Crystal & Symmetry & Case & Theory & Remark & Vertical optical emission energy, conduction band to defect, charge 0 before capture [eV] & Vertical photoionization energy for electron emission from charge state -1 [eV] \\
\hline
monoclinic HfO2 & P21/c & vanadium (V, which isn't a vacancy) on Hf's site, net spin 1 μB at charge 0 and 2 μB at charge -1 & HISS & such values missed their lab check & 2.66 & 5.14 \\